DFT results

r²SCAN predicts that Tc2FeCo in F-43m, no. 216 (spin-unpolarized) has a ΔH_f of 0.5 eV/atom.
the study of a defect (r2SCAN+rVV10, against HSE06's band edges) gives H_i in SiTeS in P21/c, no. 14 a defect formation energy at mid-gap under the most favorable growth conditions of 1.83 eV.
r2SCAN+rVV10 gives PtIn31Sb32 in P-43m, no. 215 a compression modulus of 46 GPa.
G0W0 from r2SCAN (with r2SCAN's spin-orbit coupling added) gives LiSrYS3 in C2/m a calculated minimum direct band gap (G0W0+SOC) of 3.54 eV and a calculated ΔE_g (direct minus fundamental, SOC-corrected G0W0) of 0.22 eV.